Calculated properties

| compound | symmetry | functional | bulk modulus [GPa] |
|---|---|---|---|
| BaAu2P4 | Fddd | r²SCAN | 46 |
| Sc2MgPd4Ga | P4/mmm | r²SCAN | 125 |